## Co₂HfAl in #225
r2SCAN results
elastic shear modulus: 109 GPa
modulus of elasticity in tension: 267 GPa

## Y3Ni2Ga7 in Cmmm
PBEsol+DMFT at 600 K with a fixed double counting, paramagnetic results
DMFT gap in the paramagnetic phase: 0.0 eV
DMFT mass enhancement: 1.06
Sommerfeld constant per formula unit calculated within DMFT: 14.7 mJ/(mol K²)
largest equal-time local moment along one axis in DMFT: 1.00 μB
DMFT long-time local moment along one axis in the paramagnetic state, maximum over sites: 0.05 μB

## Heusler MgNi₂In(221) surface, no spin
r2SCAN results
electron work function: 4.01 eV

## CaCrF₆ in #148
r2SCAN+U results
ΔHf: -3.27 eV/atom

## SmFe₂H₆ in #160
r2SCAN results
D_calc: 6.44 g cm⁻³

## CrAlGe in #22
r2SCAN results
average volume per atom: 14.5 Å³/atom

## calcium polonide in #225
r2SCAN+rVV10 results
relative energy of the sphalerite-type modification: 320 meV/atom

## Cs₃CoF₅(111) surface in #140
r2SCAN results
surface energy: 0.27 J/m^2

## YPt₂Zn₄ in #136
r2SCAN results
K0: 122 GPa

## BaSrYWO₆ in #2
r2SCAN results
D_calc: 6.84 g cm⁻³
energy relative to competing phases: 58 meV/atom
energy of cohesion: 6.40 eV/atom

## Zr₂S(310) surface in #58
r2SCAN results
surface energy: 1.49 J/m^2

## V₄O₅ in #87
r2SCAN+U results
D_calc: 5.17 g cm⁻³
energy relative to competing phases: 9 meV/atom